At the the relaxation of a second structure type (r²SCAN) level, half-Heusler ScNiSb shows a DFT bandgap change ΔEg on going to the PbFCl-type phase of -0.36 eV and a ΔV/V for the transformation to the PbFCl structure type of -0.80 %.